{"formula": "NbTaLiNaO₆", "sg": "#146", "case": "Co dopant on a Li site (CoLi), on 1 of 4 sublattice sites", "xc": "HSEsol", "remark": "doubtful", "computed width of the largest electronic gap close to EF [eV]": 1.198}
{"formula": "β-Si₃N₄(0001) surface", "case": "slab thickness = 7.3 Å", "xc": "LDA", "ionization potential (IP) [eV]": 6.06}
{"formula": "PtHfSSe₃", "sg": "#6", "case": "2D slab, 1-layer", "xc": "PBE+D3(BJ)", "hole effective mass (harmonic mean over directions) [m0]": 0.472}
{"formula": "RuFe₂Ni intermetallic", "sg": "#123", "case": "(110)-oriented surface, slab thickness = 6.3 Å", "xc": "PBEsol", "magnetic moment [μB per atom]": 1.38}
{"formula": "aluminum gallium oxide (AlGa₃O₆)", "sg": "#8", "xc": "MACE-MPA-0 (machine-learned potential)", "mean atomic volume [Å^3/atom]": 10.5}
{"formula": "GaBAs₂", "sg": "#160", "case": "Sn dopant on a Ga site (SnGa), on 1 of 7 sublattice sites", "xc": "PET-OMAD-S+D3(BJ) (machine-learned potential)", "energy of substitution [eV]": 1.14}
{"formula": "PtCuSn₂ intermetallic", "sg": "#164", "case": "(101̄0)-oriented surface, slab thickness = 3.5 Å", "xc": "RPBE", "remark": "doubtful: the k-mesh, or the interpolation on it, may be too coarse", "D(E) averaged from about 0.2 eV below to about 0.2 eV above EF [states/eV per atom]": 0.423}
{"formula": "GeSi₄", "sg": "#5", "case": "neutral O at an interstitial site (Oᵢ), Ge-rich environment, 30 atoms per supercell", "xc": "MACE-MPA-0 (machine-learned potential)", "E_f [eV]": -2.57}
{"formula": "LuGaO3", "sg": "C2/m", "case": "neutral O vacancy (site 2 of 3), 30-atom cell", "xc": "PBEsol", "max. displacement of host atoms [Å]": 0.351}
{"formula": "titanium molybdenum chromium boride (TiMo₂CrB₄)", "sg": "#38", "case": "neutral N at an interstitial site (Nᵢ), 24-atom supercell, referenced to the pure elements", "xc": "PBE", "E_f [eV]": 2.32}
{"formula": "platinum sulfide (PtS)", "sg": "#131", "case": "(101)-oriented surface, slab thickness = 9.2 Å", "xc": "PBE", "surface energy per unit area [J/m^2]": 0.77}
{"formula": "PtCu₂ intermetallic", "sg": "#71", "case": "(010)-oriented surface, slab thickness = 9.2 Å", "xc": "r2SCAN", "work function φ [eV]": 4.98}
{"formula": "SnGeO₄", "sg": "#109", "xc": "PBE", "mean atomic volume [Å^3/atom]": 11.2}
{"formula": "antiperovskite Y3TlC", "sg": "Pm-3m", "case": "In substituting for Tl, 1 in 8", "xc": "PBEsol0", "computed width of the largest electronic gap close to EF [eV]": 1.007, "computed ε(lowest unoccupied) − ε(highest occupied) [eV]": 1.007}
{"formula": "NaBiS2", "sg": "Fdd2", "xc": "r2SCAN", "remark": "doubtful: it includes the strain energy of another functional's geometry", "heat of formation [eV/atom]": -0.87}
{"formula": "Sn2Si4C3Ge3", "sg": "Pmm2", "case": "neutral Si vacancy (next to 4 C), 24-atom cell, from the pure elements", "xc": "PET-OMat-S (machine-learned potential)", "remark": "doubtful: the cell, or its vacuum, may be too small for this result", "E_f [eV]": 3.46}
{"formula": "HfTi₂CN₂", "sg": "#44", "xc": "optB86b-vdW", "D(E) averaged from about 0.2 eV below to about 0.2 eV above EF [states/eV per atom]": 0.368}
{"formula": "orthorhombic Mo₂C(010) surface", "case": "slab thickness = 12.0 Å", "xc": "PBE", "work function φ [eV]": 3.74, "experimental value": "Mo2C (phase not stated): work function 4.74 eV"}
{"formula": "SnGeSb4Te4S4", "sg": "Cm", "xc": "rev-vdW-DF2", "E_mix (ref. SnGeSb₄Te₈ and SnGeSb₄S₈, both Cm) [meV atom⁻¹]": 23.72}
{"formula": "Ni₃Sn₄ intermetallic", "sg": "#12", "case": "(001)-oriented surface, slab thickness = 15.3 Å", "xc": "PW91", "work function φ [eV]": 4.08}
{"formula": "nickel cobalt oxide (NiCoO₂)", "sg": "#166", "case": "Fe dopant on a Co site (FeCo), on 1 of 7 sublattice sites", "xc": "PBEsol", "cell length a [Å]": 2.779, "c-axis lattice parameter [Å]": 16.74, "⟨d⟩ from the doped site to its 6 NNs [Å]": 1.890, "relative change in mean atomic volume [%]": 0.201}
{"formula": "BN", "sg": "#187", "case": "2D slab, 1-layer", "xc": "LDA", "E_vac − E_CBM [eV]": 1.61, "experimental value": "BN (cubic, F-43m): electron affinity -0.3 eV"}
{"formula": "InGa2Se2S", "sg": "Cm", "case": "sheet, 2 layers", "xc": "PBE+D3(BJ)", "cleaving energy [J/m^2]": 0.30}
{"formula": "cesium iodide (CsI₃)", "sg": "#62", "case": "(001)-oriented surface, slab thickness = 5.2 Å", "xc": "PBEsol", "E_vac − E_CBM [eV]": 4.08}